Computed values

We ran r²SCAN+rVV10 on a surface N atom (bonded to 2 H and Si, and to Mo of the adsorbate; donating an H bond to N; level with the adsorbate-free surface's top heavy atom) beside the adsorbed product of the step Mo(CO)6 → Mo(CO)5* + CO on β-Si3N4(0001) with 6.0 NH2 and 6.0 NH per nm² (coverage 0.67 per nm²) (remark: the product may have lower forms) and found that its bond distance R(N–H) is 1.02 Å, its bond distance R(N–Si) is 1.77 Å, its interatomic distance of the N-Mo bond (substrate to adsorbate) is 2.35 Å and its H-to-acceptor separation in the H bond donated to nitrogen is 2.01 Å.
We ran r²SCAN+rVV10 on an N atom (in C4H14HfN3; bonded to 2 H and Hf; accepting an H bond from O) of the adsorbed product of the step O-Hf(C5H5)(NMe2)2* + NH3 → O-Hf(NH2)(NMe2)2* + CpH (earlier: HfCp(NMe2)3 binds at O-H and loses NMe2 as HNMe2) on α-cristobalite SiO₂(101) slab with single (Q3) silanols at a coverage of 4.9 nm⁻² (coverage 0.61 per nm²) (remark: the product may have lower forms) and found that its bond distance R(N–H) is 1.01 Å, its bond distance R(N–Hf) is 2.10 Å, its r(H···A) as hydrogen-bond acceptor from O–H is 1.71 Å and its height along the surface normal, measured from the adsorbate-free slab's topmost heavy atom is 1.5 Å.